Calculated properties

reaction AlCpCl* → AlCl* + (Cp)* on Al/Ru-terminated RuAl(110) by rev-vdW-DF2 -> dTS(Al-C), breaking bond 2.71 Å, rigid-slab imaginary frequency at the first-order saddle point, given as a positive number 135 cm^-1, transition-state net Bader charge of the adsorbate 0.17 e, ΔZPE‡ (forward) -0.02 eV
reaction Al(N(CH3)2)2(Cp)* → Al(N(CH3)2)2* + (Cp)* on Al-terminated D023-ZrAl3(110) by rev-vdW-DF2 -> dTS(Al-C), breaking bond 2.48 Å, rigid-slab imaginary frequency at the first-order saddle point, given as a positive number 78 cm^-1, transition-state net Bader charge of the adsorbate -1.38 e, ΔZPE‡ (forward) -0.05 eV